1. orthorhombic TiZrS4 (Imma, No. 74): WC (remark: doubtful: the cell and its end members may not have kept one structure) ΔE_mix vs. Fd-3m TiS2 and Fd-3m ZrS2 10.66 meV atom⁻¹
2. Zr3TiS8 (R-3m): DFT (LDA) (remark: doubtful: the cell and its end members may not have kept one structure) ΔE_mix vs. Fd-3m TiS2 and Fd-3m ZrS2 10.82 meV atom⁻¹